DFT results

crystal; space group; method; remark; highest zone-center phonon [cm-1]
Ba2ScTaO6; P4/mmm; LDA; without LO-TO splitting; 776